First-principles data

Within r2SCAN, CaRuZn (space group No. 74) (remark: metallic, and in good metals electrons carry most of the heat) is found to have an electronic thermal conductivity by Wiedemann Franz at 300 K of 21 W/(m K), a bulk over shear modulus of 2.21, a longitudinal sound speed of 5.04 km/s, a transverse sound speed of 2.68 km/s, a mean sound speed of 2.99 km/s, a Debye temperature of 340 K and a minimum lattice thermal conductivity of 0.84 W/(m K).

Within r²SCAN + SOC, Al₂SnTe (space group No. 122) is found to have a r2SCAN gap with the coupling of 1.21 eV.

NiCu₃ (space group No. 166) was studied in r2SCAN, where its resistivity times mean free path along worst axis equals 9.27 ×10⁻¹⁶ Ω m² and its spin polarisation of current equals 20 %.

Pd₂Au₂Zn (space group No. 12) was studied in r2SCAN, where its permittivity at 633 nm (ε1) equals -7.0 and its permittivity at 633 nm (ε2) equals 14.

Within r2SCAN, Ta₆W₅Fe (space group No. 71) is found to have a states at the Fermi level of 0.53 per eV per atom.

ZnInMoF₆ (space group No. 149) was studied in r²SCAN+U, where its mean Bader charge (Zn) equals 1.51 e, its mean Bader charge (In) equals 0.99 e, its mean Bader charge (Mo) equals 2.16 e and its mean Bader charge (F) equals -0.78 e.

Within r²SCAN+rVV10, C11H13CuNO6 (space group P21) is found to have an other spins edge below the valence band top of 0.01 eV and an other spins edge above the conduction band bottom of 2.00 eV.

Within r²SCAN+rVV10, C16H15Br3S2 (space group P-1) is found to have a mean Bader charge (C) of -0.04 e, a mean Bader charge (H) of 0.01 e, a mean Bader charge (S) of 0.29 e and a mean Bader charge (Br) of -0.02 e.

Within r2SCAN, YSc₂Pt₂In₃ (space group No. 38) is found to have an electrons per atom (filled shells, Y 4d) of 2.2, a band centre from the Fermi level (filled shells, Y 4d) of -2.72 eV, an electrons per atom (filled shells, Sc 3d) of 1.8, a band centre from the Fermi level (filled shells, Sc 3d) of -2.32 eV, an electrons per atom (filled shells, Pt 5d) of 9.0 and a band centre from the Fermi level (filled shells, Pt 5d) of -3.63 eV.

Mg₁₄ZnSb (space group No. 187) was studied in r2SCAN, where its absorption of a small sphere in water (400 to 700 nm) equals 6.2 μm²/μm³ and its absorption of a small sphere in water (700 to 1350 nm) equals 1.7 μm²/μm³.

Within r2SCAN, Mg₃IrSn₃ (space group No. 194) is found to have a nearest neighbours (Ir–Sn) of 2.75 Å and a nearest neighbours (Mg–Ir) of 2.78 Å.

Within r²SCAN+rVV10, In₄SnS₇ (space group No. 31) is found to have a mean Bader basin volume (In) of 18.5 Å³, a mean Bader basin volume (Sn) of 32.8 Å³ and a mean Bader basin volume (S) of 31.7 Å³.